Crystal, Symmetry, Method, Result
orthorhombic TaMo₅, "Cmmm, No. 65", HSE06, cell volume per atom 15.8 Å³/atom
IrPt2Cu, Pmmm, PBEsol, formation enthalpy 0.02 eV/atom